Computed values

initially bare Ir(111), after adsorbing 5.2 Cl per nm², removal of one surface atom as Ir(g), 0.76 nm² cell by rev-vdW-DF2//r2SCAN+rVV10 (remark: not checked against measurements; an upper bound) => lowest removal energy found among the sites, with any ligands supplied by the surface 8.10 eV
Mo_6 on clean α-MoO₃(010), no reaction with the surface by r2SCAN+rVV10 (remark: this method missed its lab check; an atom lies within the surface; a larger cell may hold a lower, longer shape; the flat form isn't level) => energy of the heaped or upright form less the flat-lying form -1.66 eV
O interstitial in 1:3:6 (In:Ga:Zn) amorphous In-Ga-Zn oxide, at a site where it rests at charge 0 as a peroxide ion, with O bonded to Zn at 1.97 Å, In at 2.19 Å, and O bonded to Ga at 1.86 Å, Zn at 2.13 Å, Zn at 2.23 Å by HSE (remark: a learned potential made the glass; not checked against measurements, and a related check on crystals missed; a single hole may be bound too weakly; one site in one model; a lower form of another sort isn't counted) => trap depth Ec − Et (1−/0) 0.74 eV, trap depth Ec − Et (2−/1−) 1.75 eV, trap level Et − Ev (1−/0) 1.89 eV, trap level Et − Ev (2−/1−) 0.88 eV
Si0.5Ge0.5(100)-(2×1), with one H on each dimer atom, etch step (*Si)GeF3 + HF(g) → *SiH + GeF4(g) (HF breaking the last Ge-Si back bond; once the site has reacted with 2 HF), at a site where one Ge atom starts bonded to F at 1.72, F at 1.74, F at 1.74, Si at 2.39 Å, 1.22 nm² cell by rev-vdW-DF2//r2SCAN+rVV10 (remark: not checked against measurements; one random arrangement of the alloy) => adsorption energy of the unreacted molecule (negative = exothermic) -0.36 eV, ΔE (separated reactants → separated products) 0.36 eV, E(adsorbed products) − E(separated reactants) 0.09 eV, E_des of the gaseous product 0.27 eV